Simulation summary

With DFT (r2SCAN), we obtain for Al2Fe3Ni3Si12 (#44) a net magnetic moment of 0.00 μB/atom.